First-principles data

At the PET-MAD-S 1.6 (machine-learned potential) level, Ag$_5$AuGe$_2$ (silver gold germanide) [Amm2] shows a polycrystalline shear wave velocity of 1.121 km/s and a θ$_D$ from the mean sound velocity of 146.5 K. At the DFT-PBEsol level, BeZnS$_2$ (beryllium zinc sulfide) [Pmn2$_1$] shows an E$_{form}$ of -0.95 eV per atom. According to DFT-r2SCAN, a Mo$_{Ta}$ center in M'-TaYO$_4$ (1 in 4) has a ΔE$_{sub}$ of 3.90 eV. According to SevenNet-0 (machine-learned potential), Ba2AgCuO4 [P4/mmm] has a single-crystal elastic constant C44 of 33.30 GPa, a highest Γ-point phonon frequency of the simulation cell of 408.9 cm^-1, a Poisson's ratio (Voigt–Reuss–Hill average) of 0.384, a polycrystalline longitudinal sound velocity of 4.010 km/s, a polycrystalline shear wave velocity of 1.742 km/s and a θ$_D$ from the mean sound velocity of 229.2 K. At the DFT-HSE06 level, the (001) surface of Nb2B3 [Cmcm] (6.2 Å film) shows a theoretical band-gap energy of 0.00 eV. At the DFT-PBEsol level, a neutral Va$_{Mn}$ center in intermetallic Ta$_2$Mn [I4/mmm] (27-atom cell, Ta-rich) shows a formation enthalpy of 1.83 eV. According to DFT-r2SCAN, a neutral Va$_{Ba}$ center in intermetallic BaAu$_3$Ga$_2$ [P6/mmm] (36-atom cell, from the pure elements) has a formation enthalpy of 2.14 eV. At the HSEsol level, a neutral Va$_{Cu}$ center in CuNiIrS$_4$ (copper nickel iridium sulfide) [Imma] (28-atom cell) shows a DOS within ~0.4 eV of E$_F$ of 0.339 states/eV per atom. At the DFT-PBEsol level, a W$_{Ti}$ center in L21 AlCo$_2$Ti (1 in 8) shows a ΔE$_{sub}$ of 1.59 eV. According to r²SCAN+D3(BJ), a neutral Va$_{I}$ center in NbVI$_6$ (niobium vanadium iodide) [P$\bar{3}$1m] (24-atom cell) has a M$_{tot}$ per cell of 5 μB and a maximum atom-resolved spin moment of 2.582 μB. At the MACE-MPA-0 (machine-learned potential) level, Chevrel-phase Mo$_6$SrS$_8$ shows an E$_{form}$ of -0.90 eV per atom. According to PBEsol+DMFT, In$_2$V$_2$O$_7$ (indium vanadium oxide) [C2/m] has a maximum long-time d-shell magnetic moment in the paramagnetic phase of 0.777 μB, a highest instantaneous on-site magnetic moment of the d electrons of 1.600 μB and a QP mass enhancement of 2.494. According to AM05, BaCuN [P42/mmc] has a theoretical energy separation between the highest filled and lowest empty states of 0.000 eV. According to DFT-HSE06, a Mg$_{In}$ center in TiAl3-type InPd$_3$ [I4/mmm] (1 in 8) has a ΔE$_{sub}$ of 0.17 eV. At the DFT-HSE06 level, the (100) surface of Tl4InBr5 [I4/m] (15.5 Å film) shows a theoretical band-gap energy of 2.73 eV. At the PET-MAD-S 1.6 (machine-learned potential) level, Pt2Pd10AsP [I4/mmm] shows an E$_{form}$ of -0.26 eV per atom.